Computed values

| Formula | Symmetry | System | Method | Remark | Result |
|---|---|---|---|---|---|
| IrSi | Pnma | Fe on Ir's site | optB86b-vdW on r2SCAN geometries | not checked against measurements | solution energy (against bulk Fe and bulk Ir) 0.71 eV |
| a-In–Ga–Zn–O with cation ratio In:Ga:Zn = 3:1:1 | - | In atom (bonded to 5 O; 2.65 Å from the defect) at an O vacancy (charge 0; the missing O was bonded to 3 In and 1 Zn; nearest metals In at 2.0 Å, In at 2.1 Å, Zn at 2.5 Å, In at 2.7 Å and Zn at 2.9 Å) | LAK on r2SCAN geometries | such values missed their lab check, which had only other elements; a learned potential made the glass; it may ionize in a larger cell | quadrupole coupling C_Q of ¹¹⁵In -284 MHz |
| amorphous In-Ga-O with In:Ga = 1:1 | - | O atom (bonded to 2 In and 1 Ga at 1.83 to 2.16 Å), pristine, quenched model 8 | HSE06 on r2SCAN geometries | such values missed their lab check; a learned potential made the glass | quadrupole coupling C_Q of ¹⁷O 4.68 MHz |
| unmodified nickel (111) | - | ordered monolayer of the sulfonic acid C4H10O3S (R-SO3H → RSO3* + ½ H2, R = butyl) | BEEF-vdW on rev-vdW-DF2 geometries | not checked against measurements; a small difference, which magnifies errors | reaction energy per added molecule (on going from 3.21 to 3.85 per nm², negative if favourable) 0.1 eV; reaction energy per added molecule (on going from 3.85 to 4.81 per nm², negative if favourable) -0.8 eV |
| amorphous In-Ga-O with In:Ga = 1:2 | - | O atom (bonded to 2 In and 1 Ga; to 1 In and 2 Ga without the defect; 3.01 Å from the defect) at an O vacancy (charge 0; the missing O was bonded to 3 Ga; nearest metals Ga at 1.4 Å, Ga at 1.6 Å, Ga at 2.3 Å, In at 3.2 Å and In at 3.7 Å) | r2SCAN meta-GGA | not checked against measurements; a learned potential made the glass; includes a lasting rearrangement of the glass; with the core hole its sign may differ | initial-state O 1s binding-energy shift (relative to its element's mean in the defect-free film) -0.45 eV; initial-state O 1s binding-energy shift (relative to the same atom without the defect) -0.66 eV |
| Si | - | Cl_{i}-As_{Si} pair, net magnetization 1 μB (q = +1), 0 μB (q = 0), metastable geometry for q = +1 | HSE06 + one-dimensional multiphonon theory | it has rearranged away from the named sites; one charge is never the lowest (negative U); such values missed their lab check badly, and real capture can be far faster | direct multiphonon capture cross-section at 300 K (hole capture at charge 0) 4.8e-15 cm²; direct multiphonon capture cross-section at 150 K (hole capture at charge 0) 7e-15 cm²; direct multiphonon capture cross-section at 450 K (hole capture at charge 0) 3.6e-15 cm²; direct multiphonon capture coefficient at 300 K (hole capture at charge 0) 7.5e-08 cm³/s; activation energy of the capture cross-section near 300 K (hole capture at charge 0) -0.02 eV |
| Si2Cl6* → SiCl2SiCl3* + Cl* step on Co/Si-terminated CoSi(100) carrying 1.3 preadsorbed N,N'-diisopropylacetamidinate (iPr-amd) ligands per nm² | - | 1.56 nm² cell, iPr-amd: N,N'-diisopropylacetamidinate | RPBE//rev-vdW-DF2 | the reactant is unbound in this method, so this means little | activation barrier from the adsorbed reactant 0.08 eV |
| insertion Nb(CH3)3Cl2(g) + SiF2(g) → Nb(SiF2CH3)(CH3)2Cl2(g) | - | - | PW6B95-D3(BJ)//ωB97X-D3(BJ) | the same calculation in ωB97M-V missed its lab check on activation energies | activation enthalpy at 298 K (from separated reactants, singlet path) -10.6 kJ/mol |
| HF2⁻-mediated Si–O bond breaking with NH4⁺ participation in the SiO2 model compound Si(OSiH3)2(OH)-OH in water | - | extra explicit H2O: 3, etchant: 1 mol/L, preassociated, mechanism: associative | LC-ωPBE-D3(BJ)/SMD//B3LYP-D4 | this method missed its lab check; the change with temperature is unreliable | log10 of the Eyring rate per bond in s⁻¹ (80 °C, 1 mol/L of preassociated etchant) 2.5 |
| (CH3)3CNH2* → CH3C(CH2)(CH3)NH2* + H* on Rh(111) at an hfac precoverage of 1.3 nm⁻² | - | 1.57 nm² cell, hfac: hexafluoroacetylacetonate | rev-vdW-DF2 | this method missed its lab check on clean surfaces' barriers | activation barrier from the adsorbed reactant 0.65 eV |
| Si0.5Ge0.5(100):OH,H with OH at the Si and H at the Ge of each dimer, alternating sides of the row | - | recoil ejection of GeH from the surface, kick along the outward normal to the group GeH as a whole, which has 1 Ge-Ge and 2 Ge-Si bonds to the surface and whose Ge lies 2.12 Å below the highest atom, 1.22 nm² cell at 0 K, one trajectory after a recoil of 8.166 eV, the departing fragment being the kicked atoms with any ligands that hung on them, less any that have broken away | r2SCAN molecular dynamics | - | kinetic energy of the departing fragment along the normal (at 144.74 fs) 0.77 eV; kinetic energy of the departing fragment along the normal (at 182.16 fs) 0.62 eV |
| reaction Ru(CO)4* → Ru(CO)3* + CO* on Ru/Si-terminated CsCl-type RuSi(110) precovered with 4.1 CO per nm² | - | 0.97 nm² of surface per periodic cell | RPBE//rev-vdW-DF2 | the barrier may be too high, as the path starts above the reactants' lowest state; the saddle has no imaginary mode on a rigid slab | energy of the transition state relative to the gas-phase reactant -0.89 eV |
| CuAl2 | I4/mcm | free-standing 0.8 nm thick (100) film, 8 atomic layers, both faces Al-terminated and cut 1.09 Å above the next Al layer, with 3.5 O atoms/nm² adsorbed in an ordered layer on the top face | RPBE on rescaled r2SCAN geometries | partly reconstructed from the ideal cut | density of states at the Fermi level (per atom of the conductor) 0.283 states/(eV atom) |
| HfO2 | Pca21 | C on O's site next to Sc on Hf's site, charge 0, spin 1/2, on the O site with 3 Hf at a mean 2.10 Å, about C1 symmetry, nucleus: Sc with 6 O at 2.05 to 2.31 Å and 1 C at 2.21 Å, part of the defect, 2.21 Å from the atom with the most spin | PBEsol on HSE06 geometries | not checked against measurements; this charge is never the stable one; the electron may be partly the host's own | quadrupole coupling eQVzz/h of ⁴⁵Sc 24.8 MHz |
| Al | Fm-3m | indium atoms randomly occupying aluminum lattice sites, N_defects/N_sites = 5.8/100 | DFT (PBEsol) | - | typical distance from In to the nearest In 3.63 Å; typical distance from In to the nearest Al 2.90 Å; typical distance from Al to the nearest Al 2.80 Å |
| ZrO2(-111) (monoclinic, clean surface) | - | band of the rock of CH3 bonded to N (mixed with the antisymmetric N-C stretch of CH3 bonded to N; the 3rd highest in wavenumber of 3 such; one mode per cell) at the reacting site after the step SiMe3(NMe2) → SiMe3* + NMe2*, cell covering 1.3 square nanometres | DFT (PBEsol) | such values missed their lab check in r2SCAN+rVV10; the product may have lower forms | harmonic wavenumber 1009 cm-1 |
| 4H-SiC | - | Ba_{C}, 4H phase, 1×10²⁰ defects/cm³ on C h sites, +2 charge state, spin moment 2 μB each, excluding scattering by free carriers | PBEsol (partly with r2SCAN force constants) + T-matrix and Boltzmann transport | the same calculation in r2SCAN missed its lab check on dopants that give free carriers; the defect's scattering is probably a little low; leaves out scattering by the defect's spin or reorientation; from a small supercell, whose images affect the defect strongly; sensitive to a small gap between the defect's levels | mean phonon-defect scattering rate (2 THz) 150 ns⁻¹; mean phonon-defect scattering rate (3 THz) 53 ns⁻¹; mean phonon-defect scattering rate (4 THz) 26 ns⁻¹; mean phonon-defect scattering rate (6 THz) 62 ns⁻¹; mean phonon-defect scattering rate (8 THz) 160 ns⁻¹; mean phonon-defect scattering rate (12 THz) 180 ns⁻¹ |
| amorphous Ga-Zn oxide (Ga:Zn = 2:1) | - | O atom (neighbours Ga at 1.85 Å (which has 4 O), Ga at 1.92 Å (4 O), Ga at 1.96 Å (5 O); 2.21 Å from the defect) at an O vacancy (charge +2; the missing O was bonded to 3 Ga; nearest metals Ga at 2.0 Å, Ga at 2.2 Å, Ga at 2.4 Å, Zn at 3.1 Å and Ga at 3.1 Å), 1 eV broadening, energy scale calibrated to ZnO's measured peak | r2SCAN with half a core hole | not checked against measurements; a learned potential made the glass | peak cross-section of the O K-edge absorption (1st of 3 peaks) 1.27 Mb; peak cross-section of the O K-edge absorption (2nd of 3 peaks) 0.89 Mb; peak cross-section of the O K-edge absorption (3rd of 3 peaks) 0.53 Mb |
| a-In–Ga–Zn–O with cation ratio In:Ga:Zn = 10:1:1 | - | In atom (bonded to 6 O; 2.82 Å from the defect) at interstitial H (charge -1; as a hydroxyl; nearest metals In at 2.6 Å, In at 2.6 Å, In at 2.8 Å, In at 2.9 Å and Zn at 2.9 Å) | HSE06 on r2SCAN geometries | such values missed their lab check, which had only other elements; a learned potential made the glass; metals trap two of the electrons, and in HSE06 such forms are almost never as stable as charge +1; includes a lasting rearrangement of the glass; the sign means little, as η is near 1 | quadrupole coupling C_Q of ¹¹⁵In -119 MHz |
| 6-atom rhenium cluster on the (111) surface of iridium | - | most stable cluster geometry obtained, surface reaction not included | DFT (PBEsol) | the same calculation in r2SCAN+rVV10 missed its lab check | binding energy per atom against isolated adatoms (positive if bound) 1.13 eV; energy to detach one atom as an isolated adatom 1.58 eV; energy per atom relative to the bulk metal 1.34 eV; binding energy per atom against free atoms (positive if bound) 7.44 eV; energy to split into adsorbed clusters of 4 and 2 atoms 2.50 eV; energy to split into adsorbed clusters of 3 and 3 atoms 1.98 eV |
| amorphous Ga-Zn-O with Ga:Zn = 1:5 | - | O atom (bonded to 1 Ga and 3 Zn; 3.66 Å from the defect) at interstitial H (charge -1; as a hydroxyl; nearest metals Zn at 2.5 Å, Zn at 2.6 Å, Zn at 2.7 Å, Zn at 2.8 Å and Zn at 2.9 Å) | r2SCAN meta-GGA | not checked against measurements; a learned potential made the glass; metals trap two of the electrons, and in HSE06 such forms are almost never as stable as charge +1; includes a lasting rearrangement of the glass; without the cell's charged background, about 0.2 eV higher per unit of positive charge; with the core hole its sign may differ | initial-state O 1s binding-energy shift (relative to its element's mean in the defect-free film) 0.38 eV; initial-state O 1s binding-energy shift (relative to the same atom without the defect) -0.19 eV |
| ZrHfO4 | Pc | O_{i}, spin-polarized, total moment 0 μB at charge state 0 and 1 μB at charge state -1 | HISS | a lower electronic state was found; one charge is never the lowest (negative U); the host also self-traps holes; from an extrapolated curve; such barriers missed their lab check, and real ones can be far lower | Marcus capture barrier (hole capture at charge -1) 0.01 eV |
| Ir_4 on one layer of hexagonal BN (h-BN) | - | most stable cluster geometry obtained, surface reaction not included | rev-vdW-DF2 | the same calculation in r2SCAN+rVV10 missed its lab check | binding energy per atom against isolated adatoms (positive if bound) 2.83 eV |
| free-standing (111) slab of monoclinic (P21/c) Hf0.5Zr0.5O2 with 6 cation layers | - | alternate hafnium and zirconium planes, bare faces, 2 lanthanum in place of hafnium and 1 oxygen vacancy per 49 Å² cell, dopants in the second cation layer | LDA on r2SCAN+rVV10 geometries | not checked against measurements | solution energy (taking up hexagonal La2O3 and giving off monoclinic HfO2) 0.066 eV per La; change on doping in the vacuum-level step (face near the dopants minus far face) -0.66 eV |
| amorphous Ga-Zn oxide (Ga:Zn = 5:1) | - | O atom (bonded to 3 Ga; to 3 Ga and 1 Zn without the defect; 2.09 Å from the defect) at an O vacancy (charge +2; the missing O was bonded to 3 Ga; nearest metals Ga at 1.8 Å, Ga at 2.4 Å, Ga at 2.6 Å, Ga at 2.9 Å and Ga at 3.3 Å) | r2SCAN meta-GGA | not checked against measurements; a learned potential made the glass; includes a lasting rearrangement of the glass; without the cell's charged background, about 0.2 eV higher per unit of positive charge; with the core hole its sign may differ | initial-state O 1s binding-energy shift (relative to its element's mean in the defect-free film) 0.28 eV; initial-state O 1s binding-energy shift (relative to the same atom without the defect) 0.40 eV |
| bilayer of GaSe-type In2SSe (S-In-In-Se from the bottom) in AbbA CaaC stacking | - | site letters run upward through the stack, cations lowercase and anions uppercase | HSE06-D3(BJ) on r2SCAN+rVV10 geometries | not checked against measurements | electrostatic potential step (vacuum above minus below) 326.2 mV |
| two-dimensional TaOCl2 monolayer with the NbOI2-type lattice | - | undisplaced configuration, polar-phase lattice constants | DFT-LDA | not checked against measurements; it has no polar well | energy relative to the polar form 0.0 meV per 8-atom cell |
| low-density a-InGaZnO4 (ρ = 5.53 g/cm³) | - | In atom (neighbours O at 2.05, 2.10, 2.15 and 2.20 Å; H at 2.01 Å; nearest metal Zn at 2.97 Å; 2.01 Å from the defect) at an O vacancy holding one H (charge 0; as H on metal; the missing O was bonded to 1 In and 2 Zn; nearest metals Zn at 1.5 Å, Zn at 2.2 Å, In at 2.3 Å, Ga at 3.0 Å and Zn at 3.4 Å) | HSE06 on r2SCAN geometries | a learned potential made the glass; it may ionize in a larger cell; this form is never the stable one in HSE06 | net s spin on the atom (in its PAW sphere) 0.023 electrons; net p spin on the atom (in its PAW sphere) 0.024 electrons; net d spin on the atom (in its PAW sphere) 0.008 electrons |
| amorphous In-Zn-O with In:Zn = 2:1 | - | O atom (neighbours In at 2.12 Å (which has 5 O), In at 2.16 Å (6 O), In at 2.18 Å (5 O), In at 2.24 Å (5 O)), non-defective cell, melt-quench realization 2, spectrum broadened by 1 eV, photon energies calibrated using the experimental ZnO peak | r2SCAN with a full core hole | such values missed their lab check; a learned potential made the glass | onset of the O K-edge absorption (where the cross-section reaches 0.25 Mb) 531.81 eV; centroid of the O K-edge absorption (over 528 to 548 eV) 538.35 eV; peak energy of the O K-edge absorption (1st of 3 peaks) 533.4 eV; peak energy of the O K-edge absorption (2nd of 3 peaks) 539.1 eV; peak energy of the O K-edge absorption (3rd of 3 peaks) 541.7 eV |
| SiO2(101) (α-cristobalite), 4.9 nm⁻² single silanols + 2.5 nm⁻² added HF | - | one impact of a neutral 25 eV Ar atom, perpendicular incidence, target point 0.1 Å from the highest Si, line 0.65 Å from F lying 0.4 Å above the top and 0.10 Å from Si lying 1.1 Å below the top, substrate at 0 K, depth zero at the host's highest atom and negative above it | r2SCAN molecular dynamics | the total energy wasn't well conserved; one trajectory, not a mean | kinetic energy of the slab (at 64.2 fs) 9.17 eV; kinetic energy of the slab (at 104.7 fs) 8.10 eV; kinetic energy of the slab (at 148.2 fs) 6.56 eV; kinetic energy of the slab (at 193.2 fs) 6.32 eV; kinetic energy of the slab (at 238.2 fs) 4.71 eV; kinetic energy of the slab (at 278.7 fs) 4.52 eV |
| H3PO4-assisted aqueous Si–N bond hydrolysis at Si(NH2)2-NH in the cyclic silicon nitride cluster model Si(NH2)2NH(SiH2NH) | - | with 3 extra explicit water molecules and 1 M etchant, via an associative route | LC-ωPBE-D3(BJ)/SMD//B3LYP-D4 | this method missed its lab check | Gibbs energy of the fourth intermediate relative to the separated reactants (adduct, 25 °C) -82.5 kJ/mol; Gibbs energy of the sixth intermediate relative to the separated reactants (adduct, 25 °C) -92.7 kJ/mol; Gibbs energy of the sixth transition state relative to the separated reactants (Si-N breaks, 25 °C) -87.1 kJ/mol |
| a shorted capacitor of polar (Pca21) Hf0.5Zr0.5O2 (001) between W(110) electrodes | - | 8 cation planes thick, ordered alloy, bcc W strained to fit the film, abrupt single-domain model, polarization counted from cubic fluorite, polarized from bottom to top, with one added H atom between cation planes 1 and 2 from the bottom, one per 79 Å², neutral cell | r2SCAN+rVV10 | not checked against measurements | distance from the added H to the nearest Zr (after relaxation) 2.44 Å; distance from the added H to the nearest O (after relaxation) 0.98 Å; distance from the added H to the nearest Hf (after relaxation) 2.46 Å |